With r2SCAN+rVV10 with HSE06 band edges, we obtain for GeI2 on PtSe2 (remark: this method failed a lab check: barrier for holes) a valence-band offset (PtSe2 minus GeI2) of 0.440 eV.

With r2SCAN+rVV10 with HSE06 band edges, we obtain for the 2D heterostructure PdS2/PtS2 (remark: this method failed a lab check: barrier for holes) a valence-band offset (PtS2 minus PdS2) of -0.603 eV.

With r2SCAN+rVV10 with HSE06 band edges, we obtain for the 2D heterostructure PdS2/MoSTe (remark: this method failed a lab check: barrier for holes) a valence-band offset (MoSTe minus PdS2) of 1.40 eV.

With r2SCAN+rVV10 with HSE06 band edges, we obtain for WSSe on Mo0.75W0.25S2 (remark: this method failed a lab check: barrier for holes) a valence-band offset (Mo0.75W0.25S2 minus WSSe) of -0.882 eV.

Calculations on the 2D heterostructure MoS2/WSSe with r2SCAN+rVV10 with HSE06 band edges (remark: this method failed a lab check: barrier for holes) yield a valence-band offset (WSSe minus MoS2) of 0.979 eV.

Calculations on the 2D heterostructure ZrSeS/PtSeS with r2SCAN+rVV10 with HSE06 band edges (remark: this method failed a lab check: barrier for holes) yield a valence-band offset (PtSeS minus ZrSeS) of -0.467 eV.

With r2SCAN+rVV10 with HSE06 band edges, we obtain for the 2D heterostructure WSeTe/PtSSe (remark: this method failed a lab check: barrier for holes) a valence-band offset (PtSSe minus WSeTe) of -1.24 eV.

With r2SCAN+rVV10 with HSE06 band edges, we obtain for the 2D heterostructure MoTe2/WS2 (remark: this method failed a lab check: barrier for holes) a valence-band offset (WS2 minus MoTe2) of -0.747 eV.

Calculations on the 2D heterostructure SnSe2/GeS with r2SCAN+rVV10 with HSE06 band edges (remark: this method failed a lab check: barrier for holes) yield a valence-band offset (GeS minus SnSe2) of 0.849 eV.

Calculations on the 2D heterostructure In2Se3-oct/HfNBr with r2SCAN+rVV10 with HSE06 band edges (remark: this method failed a lab check: barrier for holes) yield a valence-band offset (HfNBr minus In2Se3-oct) of -0.117 eV.

Calculations on the 2D heterostructure PtSeS/MoSTe with r2SCAN+rVV10 with HSE06 band edges (remark: unreliable, as it has next to no gap; this method failed a lab check: barrier for holes) yield a valence-band offset (MoSTe minus PtSeS) of 1.62 eV.

With r2SCAN+rVV10 with HSE06 band edges, we obtain for the 2D heterostructure Mo0.5W0.5Se2/WS2 (remark: this method failed a lab check: barrier for holes) a valence-band offset (WS2 minus Mo0.5W0.5Se2) of -0.399 eV.

Calculations on the 2D heterostructure MoTeS/HfSe2 with r2SCAN+rVV10 with HSE06 band edges (remark: this method failed a lab check: barrier for holes) yield a valence-band offset (HfSe2 minus MoTeS) of 0.341 eV.

Calculations on the 2D heterostructure HfS2/PtO2 with r2SCAN+rVV10 with HSE06 band edges (remark: this method failed a lab check: barrier for holes) yield a valence-band offset (PtO2 minus HfS2) of -1.31 eV.

With r2SCAN+rVV10 with HSE06 band edges, we obtain for the 2D heterostructure ZrSSe/MoSSe (remark: this method failed a lab check: barrier for holes) a valence-band offset (MoSSe minus ZrSSe) of 0.692 eV.

With r2SCAN+rVV10 with HSE06 band edges, we obtain for the 2D heterostructure In2Se3-oct/CdPSe3 (remark: this method failed a lab check: barrier for holes) a valence-band offset (CdPSe3 minus In2Se3-oct) of 0.630 eV.